DFT (r2SCAN) gives tetragonal ScZrRuRh [P4mm, #99] an absorption of a small sphere in water (400 to 700 nm) of 14 μm²/μm³ and an absorption of a small sphere in water (700 to 1350 nm) of 4.9 μm²/μm³.
DFT (r2SCAN) gives tetragonal Sr2Ga3Al4Sn [P-4m2, #115] an absorption of a small sphere in water (400 to 700 nm) of 10 μm²/μm³ and an absorption of a small sphere in water (700 to 1350 nm) of 4.3 μm²/μm³.
DFT (r2SCAN) gives tetragonal Ca4Au3Bi [I4/mmm, #139] an absorption of a small sphere in water (400 to 700 nm) of 31 μm²/μm³ and an absorption of a small sphere in water (700 to 1350 nm) of 5.1 μm²/μm³.
DFT (r2SCAN) gives hexagonal SrTl2 [P6_3/mmc, #194] an absorption of a small sphere in water (400 to 700 nm) of 15 μm²/μm³ and an absorption of a small sphere in water (700 to 1350 nm) of 2.7 μm²/μm³.
DFT (r2SCAN) predicts that orthorhombic Sc6Ru5Sn [Immm, #71] has an absorption of a small sphere in water (400 to 700 nm) of 15 μm²/μm³ and an absorption of a small sphere in water (700 to 1350 nm) of 6.2 μm²/μm³.
DFT (r2SCAN) gives orthorhombic LaY4P5 [Immm, #71] an absorption of a small sphere in water (400 to 700 nm) of 11 μm²/μm³ and an absorption of a small sphere in water (700 to 1350 nm) of 4.2 μm²/μm³.
DFT (r2SCAN) gives tetragonal Zr2Pd9Sn [P4/mmm, #123] an absorption of a small sphere in water (400 to 700 nm) of 9.7 μm²/μm³ and an absorption of a small sphere in water (700 to 1350 nm) of 2.6 μm²/μm³.
DFT (r2SCAN) predicts that orthorhombic ScTi2Pt2In3 [Amm2, #38] has an absorption of a small sphere in water (400 to 700 nm) of 14 μm²/μm³ and an absorption of a small sphere in water (700 to 1350 nm) of 4.0 μm²/μm³.
DFT (r2SCAN) gives Cu2Au [I4/mmm] an absorption of a small sphere in water (400 to 700 nm) of 29 μm²/μm³ and an absorption of a small sphere in water (700 to 1350 nm) of 1.6 μm²/μm³.
DFT (r2SCAN) gives Ti3AuZn2 [P4/mmm] an absorption of a small sphere in water (400 to 700 nm) of 17 μm²/μm³ and an absorption of a small sphere in water (700 to 1350 nm) of 6.3 μm²/μm³.
DFT (r2SCAN) gives tetragonal Y2MgAu3Zn4 [P-4m2, #115] an absorption of a small sphere in water (400 to 700 nm) of 26 μm²/μm³ and an absorption of a small sphere in water (700 to 1350 nm) of 4.1 μm²/μm³.
DFT (r2SCAN) predicts that triclinic Sc3MgZr4 [P-1, #2] has an absorption of a small sphere in water (400 to 700 nm) of 15 μm²/μm³ and an absorption of a small sphere in water (700 to 1350 nm) of 4.8 μm²/μm³.